First-principles data

Task: estimate the optB88-vdW//rev-vdW-DF2 result for the reaction RhO(cod)* → Rh(cod)* + O* on Rh(211) (cod: 1,5-cyclooctadiene) (remark: this method puts whole depositions too far uphill).
Answer: reaction energy (each species adsorbed separately) -0.38 eV

Task: estimate the r2SCAN+rVV10 result for the etch step *TiF + HF(g) → *TiF-F + H (on 1 O) (HF splitting its H-F bond; once the site has reacted with 1 HF) on bare TiO2-terminated tetragonal SrTiO3(001) (1.21 nm² cell) (remark: not checked against measurements; a surface atom is also pulled from its site).
Answer: reaction energy (from the separated reactants to the product) -0.80 eV

Task: estimate the optB88-vdW//rev-vdW-DF2 result for the breakup of surface-bound SiClI2 into surface-bound SiI2 and Cl fragments on (021)-oriented, Si-terminated C49 TiSi2 (crystal axes chosen so that a < c < b) (remark: not checked against measurements; the surface itself rearranges; an adsorbate has partly split).
Answer: reaction energy (each species adsorbed separately) -0.45 eV

Task: estimate the rev-vdW-DF2 result for NH3* dissociation to NH2* + H* on NH/Ru(0001) with 5.9 NH species/nm² (1.02 nm² cell) (remark: not checked against measurements; the layer rearranges into a lower form than its reference).
Answer: reaction energy (each species adsorbed separately) -0.19 eV

Q: What does optB88-vdW//r2SCAN+rVV10 give for the reaction O-H* + Ru(chd)(CO)3 → O-Ru(CO)3(chd·H)* (Ru(chd)(CO)3 = tricarbonyl(1,3-cyclohexadiene)ruthenium) on a-TiO2 with an OH site density of 4.1 sites/nm² (1.46 nm² cell) (remark: not checked against measurements; one patch of a glass that a learned potential made)?
A: The reaction energy (from the separated reactants to the adsorbed products) is -1.20 eV.

Q: What does r2SCAN+rVV10//rev-vdW-DF2 give for the reaction MoO2Cl* → MoOCl* + O* on Mo(110) (remark: this method puts whole depositions too far uphill)?
A: The reaction energy (each species adsorbed separately) is -0.62 eV.

Q: What does r2SCAN+rVV10//rev-vdW-DF2 give for the reaction CH3N* → CH2N* + H* on Al/Ir-terminated IrAl(110) (remark: not checked against measurements)?
A: The reaction energy (each species adsorbed separately) is -0.39 eV.

Q: What does RPBE//rev-vdW-DF2 give for the reaction Ir(acac)* + O* → Ir(CH3C(O)CC(CH3)O)* + OH* on Ir(111) (acac: acetylacetonate) (remark: this method puts whole depositions too far uphill)?
A: The reaction energy (each species adsorbed separately) is 0.28 eV.

Task: estimate the r2SCAN+rVV10 result for the reaction S-S + HF → S-F + H-S of one molecule with one S-S bond in amorphous-phase GeS2 (lowest found in a search over such bonds) (remark: this method missed its lab check on reaction energies; a learned potential made the glass).
Answer: reaction energy (from the free gas and the empty glass, negative if favourable) 0.85 eV

Task: estimate the optB88-vdW//rev-vdW-DF2 result for the reaction cyclo[CH2CHCHCH2CHCHCHCH]* + O* → cyclo[CH2CHCHCHCHCHCHCH]* + OH* on Cu(111) (remark: not checked against measurements).
Answer: reaction energy (each species adsorbed separately) -0.70 eV

Task: estimate the rev-vdW-DF2 result for the reaction CCC* → C2* + C* on Ni-terminated δ-Ni2Si(100) (axes b < a < c) (remark: not checked against measurements).
Answer: reaction energy (each species adsorbed separately) 0.04 eV

Q: What does r2SCAN+rVV10//rev-vdW-DF2 give for the reaction CH3C(CH2)CH2* → CH3C(CH)CH2* + H* on N/Ti-terminated TiN(100) (remark: not checked against measurements)?
A: The reaction energy (each species adsorbed separately) is 1.64 eV.

Task: estimate the rev-vdW-DF2//r2SCAN+rVV10 result for the etch step *WOCl + *Cl → WOCl2(g) (the W is an adatom, and takes Cl from the terrace) on Cl-covered W(110) (0.9 Cl atoms per nm² on the terrace) (1.13 nm² cell) (remark: not checked against measurements; the open-shell product is less sure).
Answer: reaction energy (to the separated products) 6.10 eV, desorption energy of the gaseous product 5.09 eV and desorption energy of the gaseous product (from its lowest adsorbed form found) 5.18 eV

Q: What does rev-vdW-DF2 give for the CH2C(O)CHC(CH2)O* fragmentation step giving CH2C(O)CHCO* + CH2* on an Ni(111) slab (remark: not checked against measurements)?
A: The reaction energy (each species adsorbed separately) is 0.37 eV.

Q: What does optB88-vdW//rev-vdW-DF2 give for the reaction AlCpI2* → AlCpI* + I* on Al/Co-terminated CoAl(110) (remark: this method puts whole depositions too far uphill; a bond is so stretched that an adsorbate may be little more than its pieces; close to its periodic image, so may depend on the cell's size)?
A: The reaction energy (each species adsorbed separately) is 0.00 eV.

Task: estimate the optB88-vdW//r2SCAN+rVV10 result for the reaction AcOH → OAc* + H* (by O-H scission; AcOH = acetic acid) on Cu2O(100) model of the Cu native oxide, with 5.6 bridging OH sites per nm² (1.43 nm² cell) (remark: not checked against measurements).
Answer: reaction energy (from the separated reactants to the adsorbed products) -0.43 eV

Q: What does r2SCAN+rVV10 give for the reaction SiH2Cl2 → SiH2Cl* + Cl* (dissociative adsorption) on pristine amorphous InGaZnO4 (1.16 nm² cell) (remark: not checked against measurements; one patch of a glass that a learned potential made)?
A: The reaction energy (from the separated reactants to the product) is -2.64 eV and the reaction energy (from the separated reactants to the product, at the best site found) is -2.94 eV.

Task: estimate the optB88-vdW//r2SCAN+rVV10 result for the reaction Co(CO)3(NO) → Co(CO)2(NO)* + CO on SiOCH, modeled as methylated amorphous SiO2 with 2.8 Si-CH3 and 1.4 OH per nm² (1.45 nm² cell) (remark: not checked against measurements; one patch of a glass that a learned potential made; the slab may have a lower form).
Answer: reaction energy (from the separated reactants to the adsorbed products) 0.47 eV, reaction energy (from the separated reactants to the separated products) 0.93 eV and desorption energy of the gaseous product 0.46 eV

Task: estimate the rev-vdW-DF2 result for the elementary step SiH2CH2CHCH2* → CH2CHCH2* + SiH2* on Si-terminated RhSi(011) in the MnP structure (b < a < c setting) (remark: not checked against measurements).
Answer: reaction energy (each species adsorbed separately) 0.09 eV

Task: estimate the optB88-vdW//rev-vdW-DF2 result for loss of one F atom from adsorbed SiCl3F to the surface, forming SiCl3* and F*, on Si-terminated CoSi2(111) (remark: not checked against measurements).
Answer: reaction energy (each species adsorbed separately) -0.45 eV

Task: estimate the r2SCAN+rVV10 result for the reaction O-H* + MoF6 → O-MoF5* + HF at a full inhibitor layer of bis(dimethylamino)dimethylsilane (bound by SiMe2(NMe2)2 + H* → SiC4H12N* + C2H7N; 1.8 per nm²) on a-Al2O3 with an OH site density of 7.2 sites/nm² (1.11 nm² cell) (remark: not checked against measurements; one patch of a glass that a learned potential made; the slab has a lower form).
Answer: reaction energy (from the separated reactants to the adsorbed products) -1.94 eV and reaction energy (from the separated reactants to the separated products) -1.14 eV

Q: What does HSE06-D3(BJ)//r2SCAN+rVV10 give for the reaction O-H* + HfCl4 → O-HfCl3* + HCl at a full inhibitor layer of trimethoxy(propyl)silane (bound by Si(nPr)(OMe)3 + H* → SiC5H13O2* + CH4O; 2.5 per nm²) on amorphous HfO2 with 6.7 OH per nm² (1.19 nm² cell) (remark: not checked against measurements; one patch of a glass that a learned potential made)?
A: The reaction energy (from the separated reactants to the separated products) is 0.07 eV.

Task: estimate the optB88-vdW//rev-vdW-DF2 result for the reaction SiH4* + I* → SiH3* + HI* on Si-terminated NbSi2(10-12) (remark: not checked against measurements).
Answer: reaction energy (each species adsorbed separately) 1.15 eV

Task: estimate the PBE0-D3(BJ) on r2SCAN+rVV10 geometries result for the reaction Si-O + HF → Si-F + H-O of one molecule with one Si-O bond in amorphous-phase Zn2SiO4 (at one 1.6 Å bond picked for a low transition state, with the attacked Si bonded to 4 O, and the leaving O to 1 Si and 1 Zn at an angle of 109° to the bond) (remark: the same calculation in r2SCAN+rVV10 missed its lab check on reaction energies; a learned potential made the glass; other bonds change too; the search is unsure in glasses with a metal).
Answer: reaction energy (from the free gas and the empty glass, negative if favourable) -0.88 eV

Task: estimate the r2SCAN+rVV10 result for the reaction Cl* + SiHCl3 → H* + SiCl4 on Si(100)-(2×1), with one Cl on each dimer atom (1.18 nm² cell) (remark: not checked against measurements).
Answer: reaction energy (from the separated reactants to the adsorbed products) -0.32 eV, reaction energy (from the separated reactants to the separated products) -0.01 eV and desorption energy of the gaseous product 0.31 eV

Q: What does rev-vdW-DF2 give for the SiH2(CH3)2* fragmentation step giving SiH2CH3* + CH3* on an Co(0001) slab (remark: not checked against measurements)?
A: The reaction energy (each species adsorbed separately) is -1.55 eV.

Task: estimate the RPBE//rev-vdW-DF2 result for the transfer of one chlorine atom from SiH3Cl* to the surface, leaving SiH3*, on Ni/Si-terminated NiSi(111) with Si preadsorbed at an areal density of 2.6 nm⁻² (1.16 nm² cell) (remark: not checked against measurements).
Answer: reaction energy (each species adsorbed separately) -0.77 eV

Task: estimate the r2SCAN on r2SCAN+rVV10 geometries result for the reaction Si-H + H2O → Si-OH + H2 of one molecule with one Si-H bond in Si36N22C28H54 model of a-SiCN:H at 39 at% H (lowest found in a search over such bonds) (remark: the same calculation in r2SCAN+rVV10 missed its lab check on reaction energies; the glass is a bond-switching model).
Answer: reaction energy (from the free gas and the empty glass, with the by-product removed to the gas, negative if favourable) -1.19 eV

Task: estimate the HSE06-D3(BJ)//r2SCAN+rVV10 result for the reaction SiH3* → SiH2* + H* (decomposition of an adsorbed fragment; the group's H moves to a surface Si atom that is three or more bonds from its site, and its Si atom bonds to a surface Si atom that is bonded to its site) at the two atoms of one dimer (Si-SiH3 and Si-H) on otherwise clean silicon(001)-2×1 with one carbon atom in the nearest like top site not bonded to the site (2.36 nm² cell) (remark: not checked against measurements; a bare dimer is flat rather than buckled in some state; its electronic state is in doubt; other bonds change too; the product isn't quite the equation's).
Answer: reaction energy 0.92 eV

Task: estimate the HSE06-D3(BJ)//r2SCAN+rVV10 result for the reaction GeH4 → GeH3* + H* on clean Si0.5Ge0.5(100)-p(2×2) with buckled dimers (1.22 nm² cell) (remark: not checked against measurements; one random arrangement of the alloy).
Answer: reaction energy (from the separated reactants to the adsorbed products) -1.84 eV

Task: estimate the optB88-vdW//rev-vdW-DF2 result for splitting of AlH(CH3)Br* into AlHBr* + CH3* on the mixed aluminum/scandium-terminated Al3Sc(111) surface (remark: this method puts whole depositions too far uphill).
Answer: reaction energy (each species adsorbed separately) 0.14 eV

Q: What does rev-vdW-DF2 give for SiHCl2(ads) → SiHCl(ads) + Cl(ads) on Si-terminated PtSi(011) (axes b < a < c) (remark: not checked against measurements)?
A: The reaction energy (each species adsorbed separately) is -0.33 eV.